Crystal; Symmetry; Functional; Remark; Relative energy E_rel (reference: P6222 structure) [meV atom⁻¹]
TaGe2; P4/nmm; HSE06 hybrid DFT; doubtful: it includes the strain energy of another functional's geometry; 97.63